Simulation summary

Crystal  System  Functional  Remark  Reaction energy (from the separated reactants to the adsorbed products) [eV]
clean TiN(100)  reaction Ru(tmm)(CO)3 → Ru(tmm)(CO)2* + CO* (Ru(tmm)(CO)3 = tricarbonyl(trimethylenemethane)ruthenium) at a full inhibitor layer of 1-octanethiol (bound by OctSH → C8H17S* + ½ H2; 5.6 per nm²), less one molecule per cell,, 1.78 nm² surface unit cell  optB88-vdW//r2SCAN+rVV10  not checked against measurements; the reference layer relaxed to a lower form  1.43